Calculated properties

adsorbate-free Rh(111), surface Rh atom (bonded to 9 Rh, and to Cl of the adsorbate; 0.1 Å above the adsorbate-free surface's top heavy atom) beside intact adsorbed PCl3, adsorbate coverage of 1.01 per nm² by r2SCAN+rVV10 (remark: at best metastable, as a reacted form is lower) -> shortest bond length Rh-Rh 2.66 Å, longest bond length Rh-Rh 2.73 Å, bond length Rh-Cl (to the adsorbate) 2.49 Å